Calculated properties

TlGe3TeI5 in P3m1, #156
functional: HSE06
computed lowest direct bandgap: 0.81 eV

ZnCaPH in P3m1, #156
functional: HSE06
computed lowest direct bandgap: 2.81 eV
theoretical density: 3.54 g/cc
E_hull (compound itself excluded from the hull): 35 meV atom⁻¹

ullmannite-type IrSbS
functional: HSE06
computed lowest direct bandgap: 2.32 eV

NbSe2Br2 in C2/m, #12
functional: HSE06
computed lowest direct bandgap: 1.78 eV

RbB2F7 in C2, #5
functional: HSE06
computed lowest direct bandgap: 10.74 eV

CeLiBr5 in I-4, #82
functional: r2SCAN+rVV10
computed lowest direct bandgap: 1.28 eV

HgSCN in C2/m
functional: HSE06
computed lowest direct bandgap: 3.49 eV

BiZnYbCaAs in Cmc2_1, #36
functional: HSE06
computed lowest direct bandgap: 0.60 eV
theoretical density: 6.90 g/cc
E_hull (compound itself excluded from the hull): 1 meV atom⁻¹